Formula & Symmetry & Case & Functional & Result \\
\hline
SrInN & P4/nmm & - & rMS-RPBEl & DOS near E$_{F}$ (about ±0.4 eV) 0.159 states/eV per atom \\
Co7 Cu3 & P3m1 & - & WC & DOS near E$_{F}$ (about ±0.4 eV) 0.842 states/eV per atom; spin polarisation near the Fermi level -44.79 %; maximum local spin moment 1.628 μB \\
WN & Pm-3m & O substituting for N, 1 in 12 & r2SCAN & DOS near E$_{F}$ (about ±0.4 eV) 0.267 states/eV per atom \\
C2 N5 Nb2 W5 & P-6m2 & P replacing N (site 3 of 3), 20% P & r2SCAN+rVV10 & DOS near E$_{F}$ (about ±0.4 eV) 0.309 states/eV per atom \\